Calculated properties

When F⁺ elimination from AlFBr⁺ in vacuum to yield AlBr is calculated with ωB97M-V//ωB97X-D3(BJ) (remark: not checked against measurements), the fragmentation energy at 0 K is 13.94 eV.
We ran ωB97M-V//ωB97X-D3(BJ) on the gas-phase dissociation SiF3(hfac)⁻ → SiF3 + hfac⁻ (hfac: hexafluoroacetylacetonato) (remark: not checked against measurements) and found that its fragmentation energy at 0 K is 3.51 eV.
We ran ωB97M-V//ωB97X-D3(BJ) on the dissociation of gaseous Ga(NCO)3⁻ into Ga(NCO)2 and NCO⁻ (remark: not checked against measurements) and found that its fragmentation energy at 0 K is 2.82 eV.
When the gas-phase dissociation InMe(nPr)⁺ → In(nPr)⁺ + CH3 is calculated with ωB97M-V//ωB97X-D3(BJ) (remark: not checked against measurements), the fragmentation energy at 0 K is 2.42 eV.
We ran ωB97M-V//ωB97X-D3(BJ) on anion dissociation (ZrCl4(AsH3)⁻ → ZrCl3(AsH3) + Cl⁻, gas phase) (remark: not checked against measurements) and found that its fragmentation energy at 0 K is 2.75 eV.
When Ti(NH2)4⁺ → Ti(NH2)3⁺ + NH2 (gas phase) is calculated with ωB97M-V//ωB97X-D3(BJ) (remark: not checked against measurements), the fragmentation energy at 0 K is 1.89 eV.
We ran ωB97M-V//ωB97X-D3(BJ) on the gas-phase dissociation InMe2(NH2)⁺ → InMe2 + NH2⁺ (remark: not checked against measurements) and found that its fragmentation energy at 0 K is 6.35 eV.
We ran ωB97M-V//ωB97X-D3(BJ) on the gas-phase dissociation Ru(EtCp)Me(CO)2⁺ → Ru(EtCp)Me(CO) + CO⁺ (remark: not checked against measurements) and found that its fragmentation energy at 0 K is 8.59 eV.
We ran ωB97M-V//ωB97X-D3(BJ) on the gas-phase dissociation MoCpCl(CO)2⁺ → MoCpCl(CO)⁺ + CO (remark: not checked against measurements; a ground state's spin is unsure) and found that its fragmentation energy at 0 K is 1.25 eV.
We ran ωB97M-V//ωB97X-D3(BJ) on the gas-phase dissociation ScH2(OH)⁺ (rearranged) → ScH2 + OH⁺ (remark: not checked against measurements) and found that its fragmentation energy at 0 K is 11.37 eV.
When the gas-phase dissociation GaHEt2⁻ → GaHEt + C2H5⁻ is calculated with ωB97M-V//ωB97X-D3(BJ) (remark: not checked against measurements; the ion is at best metastable), the fragmentation energy at 0 K is 3.21 eV.
When removal of one neutral hydrogen atom from IrH(CO)4⁺ in vacuum to leave Ir(CO)4⁺ is calculated with ωB97M-V//ωB97X-D3(BJ) (remark: not checked against measurements), the fragmentation energy at 0 K is 1.81 eV.
When the gas-phase dissociation SnHI⁻ → SnH⁻ + I is calculated with ωB97M-V//ωB97X-D3(BJ) (remark: not checked against measurements), the fragmentation energy at 0 K is 3.10 eV.
When removal of one neutral fluorine atom from C2HF⁺ in vacuum to leave C2H⁺ (parent molecule: fluoroacetylene) is calculated with ωB97M-V//ωB97X-D3(BJ) (remark: not checked against measurements), the fragmentation energy at 0 K is 6.19 eV.
We ran ωB97M-V//ωB97X-D3(BJ) on the gas-phase dissociation AlMe2(NSi2H6)⁻ → AlMe2 + NSi2H6⁻ (remark: not checked against measurements) and found that its fragmentation energy at 0 K is 2.19 eV.
We ran ωB97M-V//ωB97X-D3(BJ) on the gas-phase dissociation AlBr3(PMe3)⁻ → AlBr2(PMe3)⁻ + Br (remark: not checked against measurements) and found that its fragmentation energy at 0 K is 3.00 eV.
When the gas-phase dissociation SnCl3(acac)⁺ → SnCl3 + acac⁺ (rearranged) (acac: acetylacetonato) is calculated with ωB97M-V//ωB97X-D3(BJ) (remark: not checked against measurements), the fragmentation energy at 0 K is 2.43 eV.
We ran ωB97M-V//ωB97X-D3(BJ) on the gas-phase dissociation TiCl(NMe2)2⁻ → TiCl(NMe2) + NMe2⁻ (remark: not checked against measurements; a ground state's spin is unsure) and found that its fragmentation energy at 0 K is 3.62 eV.
When the gas-phase dissociation GaMe3(OMe2)⁺ → GaMe2(OMe2)⁺ + CH3 is calculated with ωB97M-V//ωB97X-D3(BJ) (remark: not checked against measurements), the fragmentation energy at 0 K is 0.40 eV.
When removal of one neutral bromine atom from BCl2Br⁺ in vacuum to leave BCl2⁺ is calculated with ωB97M-V//ωB97X-D3(BJ) (remark: not checked against measurements), the fragmentation energy at 0 K is 0.70 eV.
When the gas-phase dissociation ZnEt(NHtBu)⁺ → ZnEt⁺ + NHtBu is calculated with ωB97M-V//ωB97X-D3(BJ) (remark: not checked against measurements), the fragmentation energy at 0 K is 2.71 eV.
When the gas-phase dissociation MeOCH2CH2OMe⁺ → CH3OCH2CH2O + CH3⁺ (parent molecule: 1,2-dimethoxyethane) is calculated with ωB97M-V//ωB97X-D3(BJ) (remark: not checked against measurements), the fragmentation energy at 0 K is 4.32 eV.
We ran ωB97M-V//ωB97X-D3(BJ) on the gas-phase dissociation CF2=CFCH=CH2⁺ → CH2CHCFCF⁺ (rearranged) + F (parent molecule: 1,1,2-trifluoro-1,3-butadiene) (remark: not checked against measurements) and found that its fragmentation energy at 0 K is 3.60 eV.
We ran ωB97M-V//ωB97X-D3(BJ) on anion dissociation (AsO2H⁻ → As(O)H + O⁻, gas phase) (remark: not checked against measurements) and found that its fragmentation energy at 0 K is 4.09 eV.
When Cl⁺ elimination from IrCl3Br⁺ in vacuum to yield IrCl2Br is calculated with ωB97M-V//ωB97X-D3(BJ) (remark: not checked against measurements), the fragmentation energy at 0 K is 5.80 eV.
We ran ωB97M-V//ωB97X-D3(BJ) on removal of one neutral chlorine atom from ZrClBr⁺ in vacuum to leave ZrBr⁺ (remark: not checked against measurements) and found that its fragmentation energy at 0 K is 4.67 eV.
We ran ωB97M-V//ωB97X-D3(BJ) on the gas-phase fragmentation reaction [MnH(CO)5]⁺ → [CO]⁺ + MnH(CO)4 (remark: not checked against measurements; far from the other functionals; the double hybrid and the other functionals disagree) and found that its fragmentation energy at 0 K is 7.77 eV.
We ran ωB97M-V//ωB97X-D3(BJ) on anion dissociation (PO2H⁻ → PO2 + H⁻, gas phase) (remark: not checked against measurements) and found that its fragmentation energy at 0 K is 3.84 eV.
When the gas-phase dissociation GaMe2(NH3)⁺ → GaMe2⁺ + NH3 is calculated with ωB97M-V//ωB97X-D3(BJ) (remark: not checked against measurements), the fragmentation energy at 0 K is 1.54 eV.
We ran ωB97M-V//ωB97X-D3(BJ) on the gas-phase dissociation NsBu2⁻ → CH3CHNCH(CH3)CH2CH3 + C2H5⁻ (parent molecule: di-sec-butylaminyl radical) (remark: not checked against measurements) and found that its fragmentation energy at 0 K is 1.83 eV.
When the gas-phase dissociation ZrMeCl⁺ → ZrCl + CH3⁺ is calculated with ωB97M-V//ωB97X-D3(BJ) (remark: not checked against measurements; a ground state's spin is unsure), the fragmentation energy at 0 K is 6.24 eV.
We ran ωB97M-V//ωB97X-D3(BJ) on the gas-phase dissociation AlH(NEtMe2)⁻ (in loosely held pieces) → Al(NEtMe2) + H⁻ (remark: not checked against measurements; more diffuse functions might bind the anion more; the ion is at best metastable; a dipole-bound anion wouldn't show in this basis) and found that its fragmentation energy at 0 K is 2.01 eV.